Computed values

Within r2SCAN+U+rVV10 shifted to the HSE06 gap, TlCoIrCl6 [C2] is found to have a refractive index at 589 nm (along a) of 2.03, a refractive index at 589 nm (along b) of 2.03 and a refractive index at 589 nm (along c) of 2.04.

Within r2SCAN, Sr2Pt3InGa4 [P-4m2, #115] is found to have an electrons per atom (filled shells, Pt 5d) of 9.1, a band centre from the Fermi level (filled shells, Pt 5d) of -3.38 eV, an electrons per atom (filled shells, In 5s) of 1.0, a band centre from the Fermi level (filled shells, In 5s) of -6.30 eV, an electrons per atom (filled shells, In 5p) of 2.3 and a band centre from the Fermi level (filled shells, In 5p) of -3.61 eV.

Tl3CeBr6 [P21/c] was studied in r2SCAN+U, where its mean Bader basin volume (Tl) equals 33.8 Å³, its mean Bader basin volume (Ce) equals 21.0 Å³ and its mean Bader basin volume (Br) equals 41.6 Å³.

Sc4RhPd2In [R-3m, #166] was studied in r2SCAN, where its field gradient Vzz (In) equals -3.36 ×10²¹ V/m², its field gradient's asymmetry (In) equals 0.00, its quadrupole coupling size (In) equals 62.7 MHz and its highest NQR line (In) equals 10.5 MHz.

Ca3LaIr8 [P3m1, #156] was studied in r2SCAN, where its absorption of a small sphere in water (400 to 700 nm) equals 14 μm²/μm³ and its absorption of a small sphere in water (700 to 1350 nm) equals 3.3 μm²/μm³.

Mg8Pt2Ga [C2/m, #12] was studied in r2SCAN, where its electrons per atom (filled shells, Pt 5d) equals 9.5, its band centre from the Fermi level (filled shells, Pt 5d) equals -3.46 eV, its electrons per atom (filled shells, Ga 4s) equals 1.7, its band centre from the Fermi level (filled shells, Ga 4s) equals -6.32 eV, its electrons per atom (filled shells, Ga 4p) equals 3.9 and its band centre from the Fermi level (filled shells, Ga 4p) equals -2.31 eV.

Within r2SCAN, WPt9Zn2 [P4/mmm] is found to have a colour CIELAB (L*) of 85, a colour CIELAB (a*) of 2, a colour CIELAB (b*) of 2 and a colour CIELAB (C*) of 3.

Within r2SCAN+rVV10, Rb3I2Br [Immm, #71] is found to have an energy of formation of -1.79 eV/atom.

Mg4Pd5Al [P4/mmm] was studied in r2SCAN, where its interband ε2 (3 eV) equals 7.1 and its interband ε2 (5 eV) equals 4.7.

Y4IrPd2 [R-3m] was studied in r2SCAN, where its unscreened plasma energy of free electrons equals 3.61 eV, its least unscreened plasma energy over polarisations equals 3.31 eV, its lowest plasmon equals 11.21 eV, its plasmonic quality −ε1/ε2 at 633 nm equals 0.28, its sunlight absorbed by an opaque piece equals 44 % and its daylight through a 10 nm film equals 40 %.

ScZn2In [Amm2, #38] was studied in r2SCAN, where its electrons per atom (filled shells, In 5p) equals 2.9 and its band centre from the Fermi level (filled shells, In 5p) equals -3.23 eV.

Within r2SCAN, Ba2MgAg6Al [R-3m, #166] is found to have a reflectance (450 nm) of 51 %, a reflectance (550 nm) of 68 %, a reflectance (633 nm) of 74 % and a reflectance (650 nm) of 73 %.

Within r2SCAN+U shifted to the HSE06 gap, LiMnO(PO4) [P-1, #2] is found to have a refractive index at long wavelengths of 2.09, an electronic permittivity of 4.35, a refractive index at 589 nm of 2.19, a birefringence at long wavelengths of 0.265, a birefringence at 589 nm of 0.318 and a Abbe number of 12.

La2MgAu4Sn [P-3m1] was studied in r2SCAN, where its mean Bader charge (La) equals 1.63 e, its mean Bader charge (Mg) equals 1.50 e, its mean Bader charge (Au) equals -1.19 e and its mean Bader charge (Sn) equals 0.01 e.

Within r2SCAN, Eu2P3O10 [Cm, #8] is found to have an energy of formation of -2.86 eV/atom.

Within r2SCAN, TbTiSi [P4/nmm, #129] is found to have a permittivity at 633 nm (ε1) of 9.3 and a permittivity at 633 nm (ε2) of 18.

Sc2FePt [P4/mmm, #123] was studied in r2SCAN, where its net moment equals 0.34 μB/atom.

Within r2SCAN, HfZr3Pd4 [Pm, #6] is found to have an interband ε2 (3 eV) of 9.6 and an interband ε2 (5 eV) of 10.

Within r2SCAN, Y2Cu3Ga5 [P-4m2, #115] is found to have a field gradient Vzz (Y) of 2.75 ×10²¹ V/m² and a field gradient's asymmetry (Y) of 0.69.

Within r2SCAN+rVV10 shifted to the HSE06 gap, Mg(SH)I [P63mc, #186] is found to have a refractive index at long wavelengths of 2.02, an electronic permittivity of 4.08, a refractive index at 589 nm of 2.08, a birefringence at long wavelengths of 0.003, a birefringence at 589 nm of 0.005 and a Abbe number of 24.

Ca4Y3ScSe8 [R-3m, #166] was studied in r2SCAN, where its volume equals 24.3 Å³/atom.

KAuO2 [Pmmm, #47] was studied in r2SCAN, where its energy above hull equals 6 meV/atom, its cohesive energy equals 3.40 eV/atom, its density equals 7.01 g/cm³ and its formation energy with spin-orbit coupling equals -0.936 eV/atom. Experiment gives KAuO2 (Pmmm) a density of 7.06 g/cm³ (X-ray powder diffraction).

Within r2SCAN, löllingite-type RuAs2 is found to have a field gradient Vzz (Ru) of 15.1 ×10²¹ V/m², a field gradient's asymmetry (Ru) of 0.80, a quadrupole coupling size (Ru) of 168 MHz, a highest NQR line (Ru) of 45.8 MHz, a field gradient Vzz (As) of -18.3 ×10²¹ V/m² and a field gradient's asymmetry (As) of 0.56.

Within r2SCAN, ScCo3Ru3P4 [P-6m2, #187] is found to have a plasma frequency of 1.65 eV, a rms Fermi velocity of 1.71 ×10⁵ m/s, a resistivity times mean free path of 33.4 ×10⁻¹⁶ Ω m², a lowest plasma frequency of 1.21 eV, a highest plasma frequency of 2.29 eV and a resistivity times mean free path along best axis of 17.6 ×10⁻¹⁶ Ω m².